DFT results

r2SCAN+rVV10 run on bare (0001) face of ruthenium, bis(diethylamino)silane adsorbed on a full inhibitor layer of (dimethylamino)trimethylsilane (bound by SiMe3(NMe2) → SiC5H14N* + ½ H2; 1.9 per nm²), less one molecule per cell,, 1.57 nm² supercell (remark: the inhibitors move aside, over an unknown barrier) finished: shortest H–Ru distance between the molecule and the surface (H in the molecule, Ru in the surface) = 1.66 Å, shortest Si–Ru distance between the molecule and the surface (Si in the molecule, Ru in the surface) = 2.34 Å, height of the precursor's Si relative to the undisturbed layer's topmost non-H atom = -2.7 Å, total Bader charge of the adsorbed molecule = 0.09 e